Calculated properties

compound; space group; system; theory; remark; log10 of the Na tracer diffusion coefficient (or its upper bound) at 600 K with 2% Na vacancies, from MD with a universal interatomic potential [cm²/s]; base-10 logarithm of the sodium ion conductivity (or its upper limit) at 600 K with 2% vacancies on the sodium sublattice from molecular dynamics using a universal machine-learning potential [S/cm]
NaAl(SO₄)₂; C2/m, No. 12; element: Na, temperature: 600, vacancies: 2; PET-MAD, by classical dynamics; an upper limit; -7.26; -2.94